Calculated properties

compound  space group  case  theory  result
Au-Cu-Sn compound AuCu₃Sn₄  Pmma, orthorhombic  (001) in-plane biaxial strain of +1%  DFT-r2SCAN  maximum first-shell Au–neighbour separation r_max 2.932 Å; strain perpendicular to the (001) plane -0.963 %
ordered Si₂.₅Ge₀.₅N₄  Pm, monoclinic  -  AM05  directionally averaged hole effective mass (harmonic mean) 1.024 m_e